DFT results

According to PBEsol, Re at the Mn position in tetragonal Ni₄MnY₂P₃ in P4̄m2, No. 115 (1/4 substitution) has a DOS within ~0.4 eV of EF of 0.603 states/eV per atom, an electron spin polarization in an energy window around EF of 9.83 %, a net spin magnetic moment per cell of 10.84 μB and a maximum atom-resolved spin moment of 3.074 μB.